Mg5Zn (P-62m, no. 189)
functional: DFT-PBEsol
density ρ: 2.515 g/cm^3
average nearest-neighbor distance ⟨d_NN⟩: 3.018 angstrom
lattice parameter a: 5.373 angstrom
unit-cell parameter c: 4.935 angstrom
mean bond length at the Zn site for 12-fold coordination: 3.056 angstrom
mean bond length at the Mg site for 12-fold coordination: 3.080 angstrom